Relaxed structures from a DFT study of interstitial Pt at the Frank partial of interstitial type in Si (Fd-3m)

They can include metastable forms and reference structures, such as a clean host or a free molecule. Learned potentials proposed many of the starting structures, and made any amorphous part.

The defect in the dipole's cell (PtSi624), relaxed in r2SCAN:
625
Lattice="20.0514 -20.3168 -0.0005 20.2121 20.3168 -0.0013 0 0 15.3992" pbc="T T T"
Si 25.355 -12.401 0.02
Si 18.647 -9.759 0.018
Si 14.131 -9.139 0.004
Si 20.895 -9.016 0.038
Si 14.142 -6.754 0.042
Si 25.555 6.816 0.036
Si 18.799 9.022 0.037
Si 25.576 9.205 -0.001
Si 21.045 9.776 0.016
Si 14.337 12.393 0.019
Si 25.369 -10.061 0.057
Si 27.655 -9.538 0.101
Si 27.652 -7.159 0.114
Si 20.919 -6.666 0.077
Si 29.923 -6.599 0.126
Si 23.197 -5.988 0.097
Si 16.376 -5.889 0.066
Si 23.244 -3.614 0.135
Si 16.389 -3.512 0.117
Si 11.801 -2.808 0.12
Si 18.667 -2.735 0.126
Si 21.037 2.754 0.122
Si 27.833 3.284 0.073
Si 23.31 3.543 0.108
Si 16.453 3.603 0.137
Si 23.327 5.925 0.061
Si 16.497 5.978 0.097
Si 9.778 6.554 0.13
Si 18.775 6.671 0.076
Si 12.043 7.132 0.117
Si 12.041 9.51 0.099
Si 14.323 10.05 0.057
Si 29.94 -4.215 0.165
Si 25.531 -2.921 0.157
Si 18.718 -0.364 0.189
Si 20.993 0.381 0.187
Si 14.167 2.891 0.165
Si 9.757 4.159 0.176
Si 25.53 -0.498 0.269
Si 14.178 0.472 0.278
Si 11.916 -0.294 0.425
Si 27.867 -0.127 0.447
Pt 29.412 1.618 0.409
Si 8.297 -1.334 1.472
Si 6.009 -1.132 1.597
Si 33.682 1.146 1.592
Si 35.831 -1.947 1.743
Si 33.718 -1.116 1.682
Si 5.95 1.128 1.655
Si 31.417 1.42 1.673
Si 3.84 1.956 1.74
Si 37.802 1.981 1.736
Si 22.08 18.354 1.733
Si 19.737 -19.145 1.752
Si 17.557 -15.994 1.838
Si 6.384 -4.757 1.841
Si 8.503 -3.628 1.841
Si 33.33 4.828 1.849
Si 22.126 16.014 1.836
Si 19.932 19.161 1.752
Si 24.115 -16.062 1.87
Si 19.752 -15.204 1.856
Si 26.441 -13.257 1.944
Si 13.095 -13.169 1.874
Si 19.751 -12.873 1.898
Si 15.276 -12.212 1.893
Si 21.985 -12.149 1.92
Si 15.28 -9.857 1.928
Si 10.812 -9.554 1.895
Si 17.507 -9.01 1.948
Si 10.856 -7.179 1.89
Si 33.329 -4.743 1.896
Si 35.622 -4.249 1.87
Si 31.204 3.739 1.883
Si 6.36 4.736 1.898
Si 28.839 7.251 1.898
Si 22.194 9.04 1.944
Si 28.884 9.623 1.896
Si 24.419 9.906 1.924
Si 17.704 12.154 1.918
Si 24.427 12.261 1.886
Si 19.937 12.887 1.897
Si 13.253 13.248 1.944
Si 26.612 13.235 1.866
Si 19.933 15.219 1.854
Si 28.741 -10.453 2.03
Si 22.007 -9.815 1.96
Si 24.282 -9.195 1.984
Si 31.006 -7.522 2.039
Si 24.304 -6.834 2.019
Si 17.523 -6.649 1.988
Si 26.585 -6.226 2.044
Si 12.98 -6.022 1.972
Si 19.786 -5.879 2.006
Si 12.97 -3.588 2.035
Si 19.821 -3.514 2.046
Si 15.232 -2.734 2.049
Si 24.46 2.766 2.042
Si 19.885 3.532 2.045
Si 19.917 5.896 2.004
Si 26.696 6.123 1.992
Si 13.11 6.2 2.045
Si 22.177 6.678 1.985
Si 15.389 6.823 2.019
Si 8.694 7.487 2.041
Si 15.411 9.186 1.984
Si 17.685 9.819 1.959
Si 10.959 10.422 2.03
Si 26.622 -3.823 2.081
Si 22.11 -2.786 2.061
Si 22.142 -0.405 2.114
Si 17.575 0.422 2.121
Si 17.598 2.798 2.064
Si 10.793 3.153 2.135
Si 26.679 3.711 2.065
Si 13.072 3.795 2.081
Si 28.923 -3.275 2.17
Si 15.308 -0.34 2.175
Si 24.414 0.36 2.163
Si 10.877 0.717 2.425
Si 28.846 -0.89 2.509
Si 8.824 -0.066 3.335
Si 30.871 0.022 3.42
Si 5.03 -1.92 3.544
Si 34.647 1.943 3.547
Si 32.56 -1.608 3.623
Si 2.874 -1.154 3.648
Si 7.15 1.597 3.574
Si 20.752 -18.342 3.681
Si 36.833 -1.143 3.668
Si 2.839 1.157 3.663
Si 36.801 1.172 3.653
Si 18.921 18.357 3.681
Si 20.828 -16.001 3.776
Si 23.045 -15.265 3.798
Si 16.47 -15.224 3.772
Si 23.076 -12.952 3.841
Si 16.434 -12.902 3.813
Si 18.646 -12.097 3.829
Si 11.957 -10.216 3.821
Si 9.707 -6.527 3.805
Si 5.179 -4.208 3.757
Si 9.727 -4.139 3.79
Si 32.257 -3.896 3.827
Si 7.444 3.88 3.82
Si 29.948 4.212 3.804
Si 34.514 4.236 3.761
Si 29.982 6.594 3.817
Si 32.125 7.739 3.802
Si 27.737 10.275 3.823
Si 21.049 12.117 3.825
Si 27.782 12.635 3.799
Si 23.26 12.93 3.808
Si 16.614 12.957 3.841
Si 16.642 15.271 3.798
Si 23.222 15.251 3.766
Si 18.856 16.014 3.775
Si 25.356 -12.399 3.87
Si 25.371 -10.058 3.907
Si 18.65 -9.756 3.869
Si 14.119 -9.155 3.856
Si 20.899 -9.011 3.889
Si 14.136 -6.764 3.894
Si 20.924 -6.66 3.927
Si 23.203 -5.975 3.946
Si 16.372 -5.895 3.917
Si 27.899 2.836 3.935
Si 23.327 5.924 3.915
Si 16.497 5.978 3.947
Si 18.775 6.67 3.926
Si 25.547 6.84 3.91
Si 18.798 9.021 3.887
Si 25.57 9.221 3.864
Si 21.045 9.776 3.866
Si 14.324 10.049 3.907
Si 14.338 12.392 3.871
Si 27.657 -9.534 3.951
Si 27.657 -7.155 3.968
Si 29.932 -6.612 3.993
Si 23.247 -3.598 3.985
Si 16.386 -3.516 3.966
Si 25.534 -2.894 4.009
Si 11.801 -2.807 3.97
Si 18.666 -2.737 3.975
Si 18.718 -0.365 4.036
Si 20.995 0.379 4.033
Si 21.036 2.753 3.975
Si 14.168 2.89 4.014
Si 23.31 3.539 3.964
Si 16.453 3.602 3.987
Si 9.757 4.159 4.026
Si 9.778 6.554 3.981
Si 12.043 7.131 3.968
Si 12.042 9.51 3.952
Si 29.957 -4.234 4.053
Si 25.525 -0.468 4.119
Si 14.177 0.471 4.127
Si 11.915 -0.294 4.275
Si 27.788 0.282 4.26
Si 8.295 -1.333 5.322
Si 6.007 -1.131 5.447
Si 31.383 1.339 5.36
Si 33.752 -1.115 5.543
Si 5.948 1.129 5.504
Si 33.674 1.147 5.454
Si 19.742 -19.145 5.603
Si 35.856 -1.95 5.604
Si 3.838 1.957 5.589
Si 37.809 1.982 5.587
Si 22.08 18.356 5.582
Si 19.932 19.161 5.603
Si 24.116 -16.062 5.72
Si 17.561 -15.993 5.69
Si 19.756 -15.202 5.707
Si 13.08 -13.204 5.719
Si 19.755 -12.871 5.749
Si 15.263 -12.228 5.74
Si 10.808 -9.561 5.744
Si 10.855 -7.184 5.739
Si 6.382 -4.754 5.693
Si 35.629 -4.25 5.724
Si 8.502 -3.626 5.691
Si 31.181 3.649 5.685
Si 6.36 4.736 5.748
Si 33.302 4.784 5.691
Si 28.831 7.238 5.746
Si 28.882 9.614 5.746
Si 24.424 12.267 5.742
Si 19.937 12.888 5.746
Si 26.609 13.239 5.719
Si 19.933 15.219 5.704
Si 22.125 16.017 5.684
Si 26.441 -13.257 5.794
Si 21.989 -12.145 5.77
Si 15.273 -9.87 5.776
Si 22.011 -9.811 5.81
Si 24.287 -9.187 5.834
Si 17.502 -9.016 5.797
Si 17.52 -6.655 5.837
Si 12.978 -6.025 5.821
Si 33.337 -4.744 5.753
Si 26.717 6.058 5.813
Si 22.176 6.676 5.836
Si 22.192 9.039 5.796
Si 15.412 9.185 5.834
Si 17.685 9.818 5.809
Si 24.414 9.914 5.783
Si 17.705 12.154 5.769
Si 13.257 13.247 5.798
Si 28.742 -10.452 5.879
Si 31.011 -7.527 5.899
Si 24.31 -6.823 5.868
Si 26.591 -6.21 5.892
Si 19.783 -5.882 5.855
Si 26.628 -3.8 5.926
Si 12.969 -3.59 5.885
Si 19.816 -3.518 5.896
Si 22.104 -2.789 5.912
Si 15.23 -2.735 5.898
Si 17.597 2.798 5.915
Si 24.472 2.751 5.89
Si 19.883 3.531 5.896
Si 26.733 3.61 5.864
Si 13.072 3.793 5.93
Si 19.915 5.895 5.855
Si 13.111 6.197 5.894
Si 15.389 6.822 5.869
Si 8.694 7.487 5.89
Si 10.961 10.418 5.885
Si 28.908 -3.166 5.978
Si 22.129 -0.411 5.967
Si 15.308 -0.341 6.024
Si 17.574 0.421 5.969
Si 24.395 0.352 6.015
Si 10.792 3.152 5.985
Si 28.818 -0.717 6.272
Si 10.877 0.717 6.275
Si 8.824 -0.065 7.184
Si 30.858 0.073 7.21
Si 5.028 -1.917 7.395
Si 7.149 1.597 7.424
Si 34.651 1.941 7.4
Si 20.753 -18.341 7.533
Si 32.534 -1.589 7.45
Si 2.871 -1.154 7.5
Si 36.845 -1.142 7.528
Si 2.839 1.157 7.515
Si 36.805 1.172 7.502
Si 18.929 18.356 7.538
Si 20.831 -16 7.626
Si 23.047 -15.264 7.647
Si 16.463 -15.226 7.618
Si 5.177 -4.205 7.607
Si 9.727 -4.141 7.639
Si 29.963 4.173 7.634
Si 34.507 4.232 7.606
Si 32.121 7.727 7.646
Si 27.781 12.63 7.647
Si 23.219 15.258 7.617
Si 18.859 16.014 7.627
Si 23.078 -12.951 7.691
Si 16.43 -12.904 7.66
Si 25.358 -12.397 7.719
Si 18.643 -12.098 7.677
Si 11.955 -10.225 7.667
Si 18.649 -9.758 7.718
Si 14.116 -9.16 7.703
Si 20.898 -9.011 7.737
Si 14.135 -6.768 7.742
Si 9.706 -6.53 7.654
Si 32.25 -3.879 7.67
Si 7.444 3.88 7.669
Si 29.985 6.567 7.651
Si 25.563 6.794 7.738
Si 18.796 9.022 7.737
Si 25.578 9.191 7.701
Si 21.042 9.777 7.716
Si 27.735 10.268 7.669
Si 21.047 12.118 7.675
Si 14.341 12.391 7.722
Si 23.254 12.941 7.657
Si 16.617 12.956 7.692
Si 16.646 15.27 7.651
Si 25.373 -10.054 7.756
Si 27.659 -9.53 7.799
Si 27.656 -7.148 7.813
Si 20.923 -6.66 7.776
Si 29.922 -6.573 7.825
Si 23.203 -5.974 7.795
Si 16.37 -5.898 7.766
Si 23.246 -3.598 7.834
Si 16.384 -3.518 7.816
Si 11.801 -2.809 7.82
Si 18.662 -2.739 7.824
Si 21.039 2.75 7.823
Si 27.894 2.829 7.807
Si 23.318 3.533 7.81
Si 16.452 3.602 7.837
Si 23.329 5.916 7.762
Si 16.495 5.977 7.797
Si 9.778 6.552 7.83
Si 18.772 6.67 7.776
Si 12.045 7.125 7.817
Si 12.045 9.5 7.8
Si 14.325 10.047 7.758
Si 29.939 -4.172 7.868
Si 25.532 -2.89 7.859
Si 18.712 -0.366 7.886
Si 20.986 0.377 7.884
Si 14.167 2.89 7.865
Si 9.757 4.158 7.875
Si 25.518 -0.466 7.969
Si 14.178 0.471 7.977
Si 11.916 -0.295 8.125
Si 27.776 0.301 8.116
Si 8.295 -1.332 9.171
Si 31.385 1.36 9.167
Si 6.008 -1.131 9.297
Si 33.672 1.15 9.303
Si 35.835 -1.945 9.448
Si 33.725 -1.113 9.384
Si 5.949 1.129 9.355
Si 3.838 1.957 9.44
Si 37.806 1.982 9.438
Si 22.081 18.357 9.438
Si 19.74 -19.144 9.454
Si 17.559 -15.993 9.537
Si 6.382 -4.754 9.541
Si 8.502 -3.626 9.54
Si 31.186 3.657 9.535
Si 33.305 4.788 9.54
Si 22.125 16.017 9.538
Si 19.933 19.162 9.46
Si 24.116 -16.062 9.57
Si 19.754 -15.203 9.554
Si 26.441 -13.257 9.643
Si 13.08 -13.202 9.566
Si 19.753 -12.872 9.597
Si 15.263 -12.227 9.588
Si 21.988 -12.147 9.618
Si 15.273 -9.87 9.625
Si 10.808 -9.564 9.59
Si 17.501 -9.017 9.645
Si 10.856 -7.186 9.586
Si 33.332 -4.739 9.597
Si 35.625 -4.248 9.57
Si 6.36 4.736 9.598
Si 28.837 7.224 9.585
Si 22.192 9.039 9.642
Si 28.885 9.605 9.588
Si 24.413 9.914 9.612
Si 17.705 12.154 9.621
Si 24.424 12.267 9.58
Si 19.937 12.888 9.598
Si 26.609 13.24 9.565
Si 13.254 13.251 9.643
Si 19.934 15.219 9.556
Si 28.741 -10.453 9.726
Si 22.009 -9.812 9.659
Si 24.285 -9.189 9.682
Si 31.008 -7.528 9.722
Si 24.307 -6.826 9.717
Si 17.519 -6.656 9.686
Si 26.588 -6.213 9.74
Si 12.979 -6.027 9.67
Si 19.781 -5.883 9.704
Si 12.969 -3.591 9.734
Si 19.814 -3.52 9.745
Si 15.231 -2.736 9.748
Si 24.47 2.747 9.744
Si 19.883 3.53 9.742
Si 26.732 3.606 9.729
Si 19.915 5.895 9.702
Si 26.718 6.055 9.667
Si 13.111 6.197 9.746
Si 22.175 6.675 9.681
Si 15.389 6.822 9.72
Si 8.694 7.487 9.739
Si 15.412 9.185 9.685
Si 17.685 9.818 9.66
Si 10.96 10.418 9.721
Si 26.624 -3.805 9.772
Si 28.903 -3.167 9.824
Si 22.101 -2.791 9.762
Si 22.121 -0.413 9.816
Si 17.575 0.421 9.821
Si 17.597 2.797 9.763
Si 10.792 3.152 9.835
Si 13.072 3.793 9.781
Si 15.308 -0.341 9.875
Si 24.383 0.348 9.864
Si 28.805 -0.718 10.114
Si 10.878 0.717 10.125
Si 8.825 -0.065 11.034
Si 30.849 0.093 11.015
Si 5.031 -1.919 11.245
Si 32.509 -1.585 11.298
Si 7.151 1.597 11.274
Si 34.645 1.944 11.252
Si 20.752 -18.342 11.384
Si 2.876 -1.153 11.351
Si 36.826 -1.142 11.375
Si 2.839 1.158 11.366
Si 36.798 1.172 11.352
Si 18.915 18.357 11.387
Si 20.827 -16.001 11.476
Si 23.044 -15.266 11.497
Si 16.466 -15.225 11.466
Si 23.075 -12.954 11.54
Si 16.431 -12.903 11.508
Si 18.643 -12.099 11.525
Si 11.956 -10.221 11.515
Si 9.707 -6.527 11.5
Si 5.178 -4.207 11.457
Si 9.727 -4.139 11.487
Si 32.247 -3.882 11.516
Si 7.444 3.881 11.519
Si 29.964 4.18 11.482
Si 34.511 4.237 11.455
Si 29.988 6.573 11.499
Si 32.124 7.732 11.493
Si 25.57 9.22 11.535
Si 27.739 10.271 11.51
Si 21.049 12.117 11.525
Si 27.783 12.632 11.492
Si 23.26 12.931 11.506
Si 16.614 12.958 11.542
Si 16.641 15.272 11.499
Si 23.222 15.251 11.466
Si 18.855 16.014 11.476
Si 25.354 -12.402 11.568
Si 25.368 -10.061 11.605
Si 18.648 -9.759 11.566
Si 27.654 -9.539 11.647
Si 14.118 -9.158 11.552
Si 20.896 -9.014 11.587
Si 14.136 -6.766 11.591
Si 20.92 -6.664 11.625
Si 23.198 -5.982 11.645
Si 16.371 -5.896 11.615
Si 23.326 5.923 11.609
Si 16.497 5.977 11.647
Si 18.774 6.67 11.625
Si 25.546 6.839 11.562
Si 18.798 9.021 11.587
Si 12.041 9.511 11.648
Si 21.045 9.776 11.565
Si 14.323 10.05 11.607
Si 14.337 12.394 11.57
Si 27.65 -7.162 11.659
Si 29.924 -6.617 11.654
Si 29.946 -4.242 11.676
Si 23.24 -3.606 11.683
Si 16.386 -3.517 11.666
Si 25.525 -2.909 11.708
Si 11.801 -2.807 11.669
Si 18.665 -2.738 11.675
Si 18.716 -0.366 11.739
Si 20.992 0.378 11.738
Si 21.035 2.752 11.671
Si 27.901 2.819 11.668
Si 14.167 2.89 11.715
Si 23.309 3.537 11.656
Si 16.453 3.602 11.686
Si 9.757 4.159 11.725
Si 9.778 6.554 11.68
Si 12.043 7.132 11.666
Si 25.501 -0.483 11.81
Si 14.178 0.471 11.828
Si 11.916 -0.294 11.975
Si 27.75 0.256 11.97
Si 8.297 -1.334 13.022
Si 31.369 1.373 12.985
Si 6.01 -1.132 13.147
Si 33.654 1.151 13.148
Si 33.7 -1.112 13.237
Si 5.95 1.129 13.205
Si 19.738 -19.145 13.304
Si 35.816 -1.942 13.299
Si 3.84 1.957 13.29
Si 37.802 1.981 13.288
Si 22.08 18.354 13.284
Si 19.932 19.161 13.304
Si 24.115 -16.062 13.42
Si 17.556 -15.994 13.387
Si 19.75 -15.206 13.405
Si 13.086 -13.189 13.414
Si 19.749 -12.876 13.447
Si 15.269 -12.222 13.436
Si 10.811 -9.554 13.438
Si 10.856 -7.179 13.435
Si 6.384 -4.757 13.391
Si 33.328 -4.738 13.446
Si 35.621 -4.246 13.42
Si 8.504 -3.628 13.39
Si 31.188 3.683 13.385
Si 6.36 4.736 13.448
Si 33.31 4.8 13.384
Si 28.844 7.243 13.432
Si 28.886 9.618 13.435
Si 24.428 12.261 13.435
Si 19.937 12.888 13.447
Si 26.612 13.235 13.414
Si 19.933 15.219 13.405
Si 22.126 16.014 13.386
Si 26.44 -13.257 13.493
Si 21.983 -12.153 13.468
Si 15.276 -9.864 13.474
Si 22.002 -9.821 13.509
Si 24.276 -9.204 13.532
Si 17.504 -9.014 13.495
Si 17.522 -6.652 13.536
Si 12.98 -6.022 13.519
Si 26.681 3.716 13.495
Si 26.695 6.123 13.482
Si 22.176 6.678 13.531
Si 22.194 9.04 13.492
Si 15.411 9.186 13.533
Si 17.685 9.819 13.509
Si 24.419 9.907 13.469
Si 17.705 12.154 13.469
Si 13.251 13.252 13.493
Si 28.74 -10.452 13.577
Si 31.004 -7.519 13.581
Si 24.292 -6.847 13.566
Si 26.569 -6.246 13.589
Si 19.784 -5.881 13.554
Si 26.604 -3.852 13.617
Si 12.97 -3.588 13.584
Si 19.819 -3.516 13.596
Si 28.9 -3.317 13.618
Si 22.108 -2.788 13.614
Si 15.232 -2.734 13.598
Si 17.597 2.798 13.614
Si 24.462 2.759 13.588
Si 19.884 3.532 13.593
Si 13.072 3.795 13.63
Si 19.916 5.896 13.553
Si 13.11 6.2 13.594
Si 15.389 6.823 13.569
Si 8.694 7.487 13.589
Si 10.958 10.424 13.576
Si 22.138 -0.407 13.672
Si 15.308 -0.34 13.725
Si 17.575 0.422 13.671
Si 24.409 0.353 13.718
Si 10.793 3.153 13.684
Si 28.796 -0.947 13.846
Si 10.878 0.718 13.975
Si 30.769 -0.019 14.724
Si 8.825 -0.066 14.884
Si 5.031 -1.92 15.094
Si 7.151 1.597 15.124
Si 34.636 1.954 15.087
Si 20.752 -18.342 15.232
Si 32.497 -1.582 15.165
Si 2.875 -1.155 15.198
Si 36.829 -1.141 15.217
Si 2.839 1.157 15.214
Si 36.79 1.174 15.2
Si 18.917 18.358 15.232
Si 20.827 -16.001 15.326
Si 23.044 -15.266 15.347
Si 16.463 -15.224 15.318
Si 5.179 -4.208 15.306
Si 9.728 -4.141 15.338
Si 34.504 4.244 15.306
Si 30.006 4.322 15.331
Si 32.16 7.787 15.346
Si 27.784 12.629 15.344
Si 16.64 15.272 15.347
Si 23.222 15.251 15.316
Si 18.855 16.015 15.325
Si 23.075 -12.954 15.391
Si 16.429 -12.902 15.359
Si 18.642 -12.099 15.376
Si 11.971 -10.183 15.366
Si 9.708 -6.529 15.352
Si 32.244 -3.883 15.367
Si 7.444 3.88 15.369
Si 30.033 6.679 15.36
Si 27.74 10.267 15.365
Si 21.049 12.117 15.375
Si 23.26 12.931 15.357
Si 16.614 12.958 15.39
